Simulation summary

Zr4TiCu (space group P4/mmm) by PET-OMat-S (machine-learned potential) -> elastic modulus C44 51.92 GPa, Poisson's ratio ν_H in the Hill approximation 0.330, longitudinal wave velocity of the polycrystalline aggregate 4.682 km/s, polycrystalline transverse sound velocity 2.357 km/s, Θ_D (elastic) 288.6 K
Pb3CdTe4 (space group P4/mmm) by PET-MAD-S 1.6 (machine-learned potential) -> E_form -0.48 eV per atom
NaCaLuF6 (space group P3) by SevenNet-0 (machine-learned potential) (remark: without LO-TO splitting) -> highest-frequency Γ mode without LO–TO splitting 418 cm⁻¹
TiPd5Zn (space group P4/mmm) by PET-OMat-S (machine-learned potential) -> volume 15.9 Å³ per atom
Hf3WAl2 (space group P-3m1) by MACE-MPA-0 (machine-learned potential) -> E_form -0.25 eV per atom
RbScO2 (space group P63/mmc), at 1.5 GPa by r²SCAN -> calculated band gap 4.02 eV
Mg2Ge3O8 (space group C2/m) by OFR2 -> volume 10.4 Å³ per atom
Fe3Zn (space group R-3m) by r²SCAN -> volume 12.1 Å³ per atom
Pt4Pd3Au5 (space group Cm) by PBEsol -> volume 15.7 Å³ per atom
MgZnS2 (space group I-42d), +3% uniaxial strain along [110] by r²SCAN (remark: without LO-TO splitting) -> highest-frequency Γ mode without LO–TO splitting 346 cm⁻¹
NbZn2 (space group I4/mmm) by r²SCAN -> calculated band gap 0.00 eV
HfNbNi (space group Ima2) by PBEsol -> resistivity ρ at 300 K 55.8 micro-ohm cm
V3Mo2 (space group I4/mmm) by PBEsol -> bulk resistivity × MFP, basal plane 5.165 10⁻¹⁶ Ω m², bulk resistivity × MFP, c direction 7.017 10⁻¹⁶ Ω m², Poisson's ratio ν_H in the Hill approximation 0.389, longitudinal wave velocity of the polycrystalline aggregate 6.056 km/s, polycrystalline transverse sound velocity 2.583 km/s, Θ_D (elastic) 362.5 K
SrPb3O4 (space group I4mm) by MACE-MPA-0 (machine-learned potential) -> wavenumber of the lowest-lying optical phonon at the Brillouin zone centre (negative if imaginary) 45.95 cm⁻¹
Pb2GeSi (space group P3m1) by LDA -> E_form 0.33 eV per atom
La6Sb3Se2S (space group C2/m), +1.5% uniaxial strain along [010] by r²SCAN (remark: without LO-TO splitting) -> highest-frequency Γ mode without LO–TO splitting 194 cm⁻¹
MoWSe6 (space group C2/m) by r²SCAN -> average nearest-neighbor distance around W (CN = 6) 2.481 Å, average nearest-neighbor distance around Mo (CN = 6) 2.488 Å
HgZnSe2 (space group P-4m2) by Stillinger-Weber (force field) -> Hill-averaged shear modulus G_H 22.06 GPa, polycrystalline Young's modulus (Hill) 58.72 GPa, elastic modulus C11 97.59 GPa, elastic modulus C12 35.95 GPa, elastic modulus C13 44.11 GPa, elastic modulus C33 79.34 GPa
InRh2NiC (space group P4/mmm) by r²SCAN -> volume 12.9 Å³ per atom
LaPd4Al3 (space group R-3m) by PET-OMat-S (machine-learned potential) -> elastic modulus C44 31.77 GPa, Poisson's ratio ν_H in the Hill approximation 0.336, longitudinal wave velocity of the polycrystalline aggregate 4.511 km/s, polycrystalline transverse sound velocity 2.241 km/s, Θ_D (elastic) 285.7 K
PbHg3S4 (space group I-42m) by r2SCAN0+SOC -> calculated band gap 2.38 eV
In3AlN3Sb (space group P3m1) by PBEsol -> calculated band gap 0.00 eV
CsNaMg2SbAs (space group Imm2) by r²SCAN -> E_form -0.72 eV per atom
Zr2HgI2Br2 (space group C2/m) by PET-OMAD-S (machine-learned potential) -> bulk modulus K 14 GPa